Computed values

r2SCAN gives NbN (#225) (under uniaxial tension along [100], all other stress components relaxed) (remark: in r2SCAN the structure is unstable, or nearly so, even before it's strained) a min. Nb-N distance at max. stress (neighbors defined at zero strain) of 2.16 Å and a maximum Nb–N bond length at peak stress (bonds as defined in the unstrained crystal) of 2.48 Å.